Calculated properties

At the r²SCAN level, CdO4Zn3 [No. 6] (-3% isotropic strain within the (001) plane) shows a mh* (harmonic average over directions) of 0.420 m₀.
As measured, unstrained SiC (cubic) has a static permittivity of 9.72 (298 K, from infrared). According to PBEsol, 2H-carborundum [No. 186] (+1.5% equibiaxial strain in (10-10), other strain components zero) has a total (electronic + ionic) dielectric constant of 10.8.
According to PBE, Al2CoPt [No. 123] (+2% equibiaxial strain in (001), other strain components zero) (remark: doubtful) has an E(ε) − E(0) of 11.62 meV per atom.
At the PET-OMat-S (machine-learned potential) level, Al2CTe [No. 160] shows a min. optical phonon freq. at Γ (imag. as negative) of 106.0 cm^-1.
According to r²SCAN, Au3In2Sn [No. 12] (remark: doubtful: it includes the strain energy of another functional's geometry) has an E_f of -0.09 eV atom⁻¹.
According to PBEsol, fluorite-type cobalt disilicide (at a pressure of 12 GPa) has a min. optical phonon freq. at Γ (imag. as negative) of 378.3 cm^-1.
At the rev-vdW-DF2 level, MoNbSe2Te2 [No. 187] (+1% isotropic strain within the (0001) plane) shows an a-axis lattice constant of 3.529 Å, a length of lattice vector c of 13.18 Å, a mass per unit volume of 7.030 g/cm^3, a mean NN distance of 2.676 Å, a minimum first-shell distance around Mo of 2.729 Å and a maximum distance from Mo to its first-shell neighbors of 2.729 Å.
According to revPBE, a nanosheet of Mg2SSe6Sn (remark: doubtful: it includes the strain energy of another functional's geometry) has an E_f of -0.46 eV atom⁻¹.
At the SevenNet-l3i5 (machine-learned potential) level, Mg5Zn2Se7 [Immm] shows an E_f of -0.98 eV atom⁻¹.
According to HSE06, Ge2N4Si [No. 6] (-1% [010] uniaxial strain) has a theoretical electronic band gap of 4.78 eV.
According to PBE+D3(BJ), Cl6LuY [No. 5] (+0.5% [100] uniaxial strain) has a min. optical phonon freq. at Γ (imag. as negative) of 48.92 cm^-1.
According to PBE+D3(BJ), Na2Rb2S3Se3 [No. 8] has an electron effective mass of 0.35 m₀.
In the lab, CdS (α (hexagonal), P63mc) shows a formation enthalpy of -162 kJ/mol (298 K). At the r²SCAN level, cadmium(II) sulfide (CdS) [No. 194] shows an E_f of -0.67 eV atom⁻¹.
At the RPBE level, MgAlCH [No. 123] shows a min. optical phonon freq. at Γ (imag. as negative) of 197.0 cm^-1.
At the GFN1-xTB (tight binding) level, 2H-GeSi (-1.2% isotropic strain within the (11-20) plane) shows a min. optical phonon freq. at Γ (imag. as negative) of 58.83 cm^-1.
In the lab, unstrained BaTiO3 (P4mm) shows an electron mass of 6.5 m_e. According to PBE, rhombohedral barium titanium oxide [No. 160] (+1.6% uniaxial deformation along [0001], cell otherwise fixed) has an electron effective mass of 1.90 m₀.
According to r2SCAN+D3(BJ), Cs4TiGeCl12 [R-3m] (at 8 GPa) (remark: doubtful) has a mh* (harmonic average over directions) of 1.199 m₀.
According to PET-MAD-S 1.6 (machine-learned potential), CdMg3STe3 [No. 25] has a min. optical phonon freq. at Γ (imag. as negative) of 36.79 cm^-1.
At the PBE level, AgCu2In2Ni [No. 187] shows an a-axis lattice constant of 4.542 Å, a length of lattice vector c of 5.504 Å, a mass per unit volume of 8.838 g/cm^3 and a mean NN distance of 2.616 Å.
At the r²SCAN level, Li2CdSiTe4 [I-4] shows a Hill shear modulus of 11.84 GPa, a VRH-averaged elastic modulus E of 31.09 GPa, a stiffness matrix element C11 of 38.51 GPa, a stiffness matrix element C12 of 18.91 GPa and a stiffness matrix element C13 of 24.10 GPa.
According to r²SCAN, BaVFeO4 [Cm] has a net magnetic moment μ of 0.00 μB per atom.
At the PBE level, alpha-aluminium hydride (-2% [0001] uniaxial strain) (remark: without LO-TO splitting) shows an ω_max(Γ) of 2004 cm^-1.
At the MEAM (force field) level, Fe2CoNi [P4/mmm] (remark: doubtful: it relaxed to a cell whose proportions differ from the given one's by over 8%) shows a volume per atom of 11.4 Å^3/atom.
At the r²SCAN level, AlB3N4 [No. 44] shows a theoretical electronic band gap of 3.50 eV.